Formula; Space group; Method; Result
Sc2SeO6; P321; DFT-r2SCAN; "elastic constant C11 276 GPa; elastic constant C12 122 GPa; elastic constant C13 131 GPa; elastic constant C33 251 GPa; elastic constant C44 77.0 GPa; elastic constant C14 -0.8 GPa"
C₂₄H₄₀N₂O₄; #2; r²SCAN+rVV10; "elastic constant C45 0.2 GPa; elastic constant C46 0.8 GPa; elastic constant C56 0.8 GPa"
N₂OTi₂; #1; DFT-r2SCAN; "elastic constant C11 386 GPa; elastic constant C12 161 GPa; elastic constant C13 160 GPa; elastic constant C22 381 GPa; elastic constant C23 150 GPa; elastic constant C33 373 GPa"
ClLuO₄Sb₂; #123; DFT-r2SCAN; "elastic constant C11 201 GPa; elastic constant C12 115 GPa; elastic constant C13 35.2 GPa; elastic constant C33 99.8 GPa; elastic constant C44 29.7 GPa; elastic constant C66 115 GPa"
C₂₀H₁₇F₅N₂O₂; #1; r²SCAN+rVV10; "elastic constant C24 -3.4 GPa; elastic constant C25 1.9 GPa; elastic constant C26 0.0 GPa; elastic constant C34 -0.4 GPa; elastic constant C35 0.6 GPa; elastic constant C36 -0.2 GPa"
Ca₂Mn₃O₈; #12; r²SCAN+U; elastic constant C46 0.1 GPa
alpha-tin monosulfide; #62; r²SCAN+rVV10; "elastic constant C44 38.0 GPa; elastic constant C55 25.1 GPa; elastic constant C66 26.9 GPa"
CuRh₂Te₄; #227; DFT-r2SCAN; "elastic constant C11 124 GPa; elastic constant C12 60.8 GPa; elastic constant C44 22.0 GPa"